We ran one-shot HSE06 on r2SCAN+rVV10 orbitals and geometries on a T-phase (P42/nmc) HfO2 (110) film with 4 layers of metal ions and vacuum on both sides (symmetry-restricted bare slab, Miller indices for a 3.6 × 3.6 × 5.2 Å cell) (remark: not checked against measurements; keeps its phase only while its symmetry is held) and found that its surface energy (mean of both faces) is 2.10 J/m² and its energy relative to the bulk monoclinic (P21/c) phase is 1007.8 meV per cation. When a free-standing (001) film of 6 cation layers cut from monoclinic (P21/c) ZrO2 (with 2 HCl taken up on each face per 27 Å² cell) is calculated with HSE06 on r2SCAN+rVV10 geometries (remark: not checked against measurements), the surface energy (mean of both faces, relative to the crystal and free HCl at 0 K) is -0.09 J/m², the energy relative to the bulk monoclinic (P21/c) phase and free HCl at 0 K is -25.0 meV per cation and the energy change from the bare film (per HCl taken up, negative if favorable) is -1.312 eV. When a freestanding SnO2 thin film with (110) surfaces and 5 cation layers derived from the orthorhombic α-PbO2-type structure (Pbcn) (indices in the a, b, c = 4.7, 5.7, 5.2 Å setting, adsorbate-free) is calculated with r2SCAN on r2SCAN+rVV10 geometries (remark: not checked against measurements), the surface energy (mean of both faces) is 1.51 J/m², the energy relative to the bulk rutile (P42/mnm) phase is 415.6 meV per cation, the energy of the crystal that it was cut from relative to the bulk rutile (P42/mnm) phase is 50.4 meV per cation and the magnitude of the difference between its faces' vacuum levels is 0.00 eV. When the (2 1 0) surface of cubic trimolybdenum silicide (Mo3Si) in #223 (outer planes as cut: Mo/Mo4Si/Mo/Si at depths of 0.0/0.5/1.1/1.6 Å) is calculated with optB88-vdW//rev-vdW-DF2 (remark: not checked against measurements), the surface energy (at mid-range chemical potentials) is 2.99 J/m². We ran LDA on r2SCAN+rVV10 geometries on a free-standing Hf0.5Zr0.5O2 slab (parent phase: monoclinic P21/c, orientation: (100), cation layers: 6) (alternating planes of hafnium and zirconium, oxygen atoms added as peroxide, 2 on each face per 27 Å² cell) (remark: not checked against measurements) and found that its surface energy (mean of both faces, relative to the crystal and free O2 at 0 K) is 1.79 J/m², its energy relative to the bulk monoclinic (P21/c) phase and free O2 at 0 K is 512.1 meV per cation, its energy change from the bare film (per O added as a peroxide, taking up O2, negative if favorable) is -0.106 eV and its magnitude of the difference between its faces' vacuum levels is 0.01 eV. We ran r2SCAN+rVV10 on a free-standing (110) film of 8 cation layers cut from rutile (P42/mnm) TiO2 (bare) (remark: not checked against measurements) and found that its surface energy (mean of both faces) is 0.89 J/m² and its magnitude of the difference between its faces' vacuum levels is 0.00 eV. We ran rev-vdW-DF2 on the (1 1 0) surface of cubic cobalt monosilicide (CoSi) in #198 (outer planes as cut: Si/Si/CoSi/Co at depths of 0.0/0.4/1.0/1.6 Å) (remark: not checked against measurements) and found that its surface energy (at mid-range chemical potentials) is 2.37 J/m², its surface energy (Si-poor limit) is 2.61 J/m² and its surface energy (Si-rich limit) is 2.12 J/m². When a free-standing α-Al2O3(01-12) slab (corundum, R-3c) with 8 cation layers (hkl in the 4.8 × 4.8 × 13.0 Å cell setting, 1 HF/24 Å² adsorbed on each face) is calculated with LDA on r2SCAN+rVV10 geometries (remark: not checked against measurements), the surface energy (mean of both faces, relative to the crystal and free HF at 0 K) is 0.46 J/m², the energy relative to the bulk α (corundum, R-3c) phase and free HF at 0 K is 87.6 meV per cation and the energy change from the bare film (per HF taken up, negative if favorable) is -2.385 eV.